At the GGA-PBEsol level, V3C2 in Cmcm, #63 shows a lowest zone-centre optic mode frequency (negative when imaginary) of 193.4 cm⁻¹.
According to HSE, YLaO3 in P-6m2, #187 (-0.8% biaxial strain parallel to (0001)) has a computed band gap of 3.2 eV.
According to LDA, Ru2As3Bi in Pm, #6 has an enthalpy of formation of -0.1 eV per atom.
At the HSE level, La4H11F in Cm, #8 (remark: doubtful: it includes the strain energy of another functional's geometry) shows an enthalpy of formation of -1.0 eV per atom.